First-principles data

| crystal | symmetry | method | bulk modulus B0 [GPa] |
|---|---|---|---|
| tetragonal MoNiTi2 | P4/mmm | SevenNet-l3i5 (machine-learned potential) | 176 |
| Cs2I3Br | Cm | PBEsol | 8 |
| monoclinic Al2AsIn4P2Sb3 | Pm | PET-OMAD-S (machine-learned potential) | 53 |
| triclinic F7HO2V4 | P1 | r²SCAN | 83 |
| orthorhombic InO4W | Pmmm | PET-OMAD-S (machine-learned potential) | 185 |
| monoclinic Br6Ge2Pb | C2/m | rVV10 | 20 |
| tetragonal Ag4PdPtY6 | I4/mmm | MACE-MPA-0 (machine-learned potential) | 70 |
| tetragonal GeS4Sc5 | I4/m | PBEsol | 102 |